First-principles data

CoMnSc2O6 (P31m) by r2SCAN+U (remark: the magnetic order is undecided) => maximum local magnetic moment 3.22 Bohr magnetons, μ0M 0.22 T, energy by which FM order is favored over the best competing order -26 meV per magnetic atom
GaAgSiO₅ (Pc) by DFT (r2SCAN) (remark: the magnetic order is undecided) => maximum local magnetic moment 0.52 Bohr magnetons, μ0M 0.10 T, energy by which FM order is favored over the best competing order 0.0 meV per magnetic atom
Ti2Zn3Si (C2/m) by DFT (r2SCAN) (remark: the magnetic order is undecided) => maximum local magnetic moment 0.27 Bohr magnetons, μ0M 0.00 T, magnitude of the spin polarization at the Fermi level 0.00 %, energy by which FM order is favored over the best competing order -2 meV per magnetic atom
Al₂Co₃ (I4/mmm) by r2SCAN+rVV10 => maximum local magnetic moment 1.71 Bohr magnetons, μ0M 0.58 T, magnitude of the spin polarization at the Fermi level 56 %, energy by which FM order is favored over the best competing order 23 meV per magnetic atom